Compound, Space group, Case, Functional, Remark, ⁷⁵As A-tensor principal value closest to zero [MHz], ⁷⁵As hyperfine principal component A_2 (ordered by magnitude) [MHz], "Principal HFCC A(⁷⁵As), greatest in magnitude [MHz]"
zinc-blende GaAs, F-43m, "interstitial Ta, charge +1, spin 1, about C3v symmetry, nucleus: As with 4 Ga at 2.45 to 2.59 Å and 1 Ta at 2.89 Å, 2.89 Å from the atom with the most spin, mean of 3 alike", HSE06, the isotropic part lacks core polarization; in a test radical the isotropic part was over 25% off the all-electron value, -0.37, -18.5, -27.7